Q: What does r2SCAN meta-GGA give for copper titanium sulfide (Cu2TiS3) (#36)?
A: The me* (DOS) is 1.0 m_0, the Nc at room temperature is 2.7e+19 cm^-3, the gap to the next-higher conduction band is 0.54 eV, the effective mass (holes) is 0.78 m_0, the mh* (DOS) is 1.3 m_0 and the effective density of states at the valence band edge at room temperature is 3.5e+19 cm^-3.

Task: estimate the r2SCAN+U result for (NH4)2NaVF6 (C2/m).
Answer: me* (DOS) 11 m_0, Nc at room temperature 9.1e+20 cm^-3, CB1–CB2 separation within the CBM spin channel 1.81 eV, separation between the spin-up and spin-down conduction band minima 1.25 eV, effective mass (holes) 31 m_0 and mh* (DOS) 14 m_0

Task: estimate the r2SCAN+rVV10 result for TaCu3Po4 (#215).
Answer: me* (DOS) 2.3 m_0, Nc at room temperature 8.7e+19 cm^-3, gap to the next-higher conduction band 0.40 eV, effective mass (holes) 0.50 m_0, mh* (DOS) 0.99 m_0 and effective density of states at the valence band edge at room temperature 2.5e+19 cm^-3

Task: estimate the r2SCAN meta-GGA result for Tutton salt K2Mg(SeO4)2·6H2O.
Answer: me* (DOS) 0.63 m_0, Nc at room temperature 1.3e+19 cm^-3, gap to the next-higher conduction band 0.55 eV, mh* (DOS) 39 m_0, effective density of states at the valence band edge at room temperature 6.2e+21 cm^-3 and energy offset between the first and second valence bands 0.00 eV